Ba<sub>2</sub>NiUO<sub>6</sub> in Fm-3m, no. 225
functional: r2SCAN+U
volume per atom: 14.6 Å³ per atom

Sn<sub>3</sub>S<sub>2</sub>Br<sub>2</sub> in C2/m, no. 12
functional: r2SCAN+rVV10
volume per atom: 28.3 Å³ per atom